At the ωB97X-D3(BJ) level, gaseous B(iPr)Cl2⁻ (doublet, anion of: dichloro(isopropyl)borane) shows a zero-point energy of 2.693 eV.